Formula & Symmetry & Method & Remark & Energy relative to the composition-weighted average of InSb$_2$O$_4$Br and InSb$_2$O$_4$Cl in their P4/mmm forms [meV atom⁻¹] \\
\hline
ordered InSb$_2$O$_4$Br$_{0.5}$Cl$_{0.5}$ & I4/mmm, no. 139 & SevenNet-l3i5 (machine-learned potential) & doubtful: the cell and its end members may not have kept one structure & 1.118 \\